Simulation summary

compound	space group	case	method	result
CdZn3S3Te	Cm	-1.5% uniaxial strain along [100]	HSE06 hybrid DFT	lowest optical phonon at the zone centre (negative if imaginary) 34.62 cm⁻¹
Hg₂Te₂Se₃S	#8	-1.5% (001) biaxial strain	PET-OMat-S+D3(BJ) (machine-learned potential)	lowest optical phonon at the zone centre (negative if imaginary) 40.55 cm⁻¹
W₂O₂I₇Br	#1	-	r²SCAN+rVV10	lowest optical phonon at the zone centre (negative if imaginary) 38.12 cm⁻¹
tantalum hemicarbide	#166	-	DFT (PBEsol)	lowest optical phonon at the zone centre (negative if imaginary) 134.6 cm⁻¹
TiCr₂	#227	under uniaxial strain of -0.5% in the [111] direction	r2SCAN meta-GGA	lowest optical phonon at the zone centre (negative if imaginary) 236.8 cm⁻¹
Ga₅PAsSb₃	#160	-	DFT (PBEsol)	lowest optical phonon at the zone centre (negative if imaginary) 34.69 cm⁻¹
B20 RuGe	P213	-3% uniaxial strain along [001], other dimensions held	SOGGA	lowest optical phonon at the zone centre (negative if imaginary) 120.0 cm⁻¹
LaMnCo₂	#166	-	DFT (PBEsol)	lowest optical phonon at the zone centre (negative if imaginary) 76.61 cm⁻¹
In₄GaPAs₄	#44	under uniaxial strain of -0.8% in the [010] direction	DFT (PBEsol)	lowest optical phonon at the zone centre (negative if imaginary) 42.03 cm⁻¹
In5N4	R-3m	on the lattice of Sc5N4	rVV10	lowest optical phonon at the zone centre (negative if imaginary) 59.97 cm⁻¹
BaSrMo2O8	Pm	+1.6% biaxial strain in the (100) plane	r2SCAN meta-GGA	lowest optical phonon at the zone centre (negative if imaginary) 42.34 cm⁻¹
Ti₂Pt₃	#12	-	DFT (PBEsol)	lowest optical phonon at the zone centre (negative if imaginary) 100.6 cm⁻¹; electron-phonon coupling constant λ 0.630; electrons' mean free path at 300 K 2.702 nm